Computed values

compound, method, remark, hopping rate per path in the easiest direction at 25 °C [s⁻¹], hopping rate per path in the easiest direction at 100 °C [s⁻¹], hopping rate per path in the easiest direction at 250 °C [s⁻¹], hopping rate per path in the easiest direction at 400 °C [s⁻¹]
single Pt atom adsorbed on the Cu(111) surface at a biaxial tensile strain of 3%, transition-state theory on PBEsol with r2SCAN+rVV10's prefactor, "not checked against measurements; only a scale, as the barrier is under 3 kT", 1.6e+11, 2.6e+11, 4.7e+11, 6.5e+11
single Ni adatom on Mo(110) with both in-plane lattice constants reduced by 1.5%, transition-state theory on r2SCAN+rVV10, not checked against measurements, 110000, 2.9e+06, 1.3e+08, 1e+09